Task: estimate the r2SCAN meta-GGA result for monoclinic C2 O6 Pb1 Sr1 in No. 6.
Answer: density 5.05 g/cm³, energy above competing phases 21 meV/atom and cohesive energy 5.65 eV/atom